DFT results

We ran scalar-relativistic LDA on an isolated pair of neutral Ag and Pt atoms (lowest electronic state found, relative to the separate atoms) (remark: not checked against measurements) and found that its pair potential V(r) at r = 0.4 Å is 8123.9 eV, its pair potential V(r) at r = 0.45 Å is 5635.1 eV, its pair potential V(r) at r = 0.5 Å is 4026.1 eV, its pair potential V(r) at r = 0.6 Å is 2205.0 eV, its pair potential V(r) at r = 0.7 Å is 1262.8 eV and its pair potential V(r) at r = 0.8 Å is 736.4 eV.
When adsorbed Al(CH<sub>3</sub>)<sub>2</sub>Br on Al/Sc-terminated Al<sub>3</sub>Sc(111) is calculated with detailed balance with unit sticking on RPBE//rev-vdW-DF2 (remark: the same calculation in rev-vdW-DF2 missed its lab check on binding energies; some starts fell apart, so it may be short-lived), the lg(k<sub>des</sub>/s⁻¹) at T = 200 °C is 11.8, the lg(k<sub>des</sub>/s⁻¹) at T = 300 °C is 12.7 and the lg(k<sub>des</sub>/s⁻¹) at T = 400 °C is 13.3.